Simulation summary

According to PET-MAD-S 1.6 (machine-learned potential), In3AlCu2Y6 (space group I4mm) has a shear modulus (Hill average) of 30.59 GPa, a Young's modulus (Hill average) of 78.60 GPa, an elastic constant C11 of 103.2 GPa, an elastic constant C12 of 30.47 GPa, an elastic constant C13 of 49.38 GPa and an elastic constant C33 of 82.74 GPa.
At the HSE06 level, ZnK3F6 (space group P-1) shows a shear modulus (Hill average) of 12.45 GPa, a Young's modulus (Hill average) of 33.35 GPa, a Poisson's ratio (Hill average) of 0.340, a longitudinal speed of sound in a polycrystal of 4.180 km/s, a transverse speed of sound in a polycrystal of 2.059 km/s and an elastic Debye temperature of 268.9 K.
At the HSE06 level, AlInBAs3 (space group P3m1) shows a shear modulus (Hill average) of 42.69 GPa, a Young's modulus (Hill average) of 107.9 GPa, an elastic constant C11 of 123.7 GPa, an elastic constant C12 of 43.51 GPa, an elastic constant C13 of 42.57 GPa and an elastic constant C33 of 192.8 GPa.
At the AM05 level, AlLaBr6 (space group Fm-3m) shows a shear modulus (Hill average) of 13.37 GPa, a Young's modulus (Hill average) of 35.23 GPa, an elastic constant C11 of 79.39 GPa, an elastic constant C12 of 8.48 GPa and an elastic constant C44 of 5.99 GPa.